We ran HISS on C6H16Al2Cl4N2 in #2 and found that its calculated smallest direct gap is 7.963 eV. We ran PBE0 on Hg5ZnSe3Te3 in #156 and found that its calculated smallest direct gap is 0.451 eV. When NaSeO2F in P21/m is calculated with r2SCAN+D3(BJ), the calculated smallest direct gap is 4.664 eV. We ran PBEsol+D3(BJ) on K2CN2 in #139 and found that its calculated smallest direct gap is 2.285 eV.